Calculated properties

| Crystal | Space group | Case | Method | Remark | Result |
|---|---|---|---|---|---|
| gas-phase dissociative ionization e⁻ + SiBr(NMe2)2 → Si(NMe2)2⁺ + Br + 2 e⁻ | - | - | ωB97M-V//ωB97X-D3(BJ) | not checked against measurements | thermochemical threshold energy at 0 K 9.61 eV |
| monoclinic HfO2 | P21/c, #14 | Si interstitial | DD-RSH-CAM | a further charge may be stable; a lower state may be missing; this method missed its lab check | highest stable charge 4 e; lowest stable charge 0.00 e |
| Ir | Fm-3m | randomly placed interstitial N atoms, 2.9 per 100 lattice sites | r2SCAN on PBEsol geometries | - | density of states at the Fermi level 0.86 states/(eV atom) |
| substitutional niobium on an tantalum site in a-TaN | - | mean over sites | DFT (r2SCAN) | not checked against measurements; a learned potential made the glass | substitution energy (against bulk Nb and bulk Ta) -0.10 eV |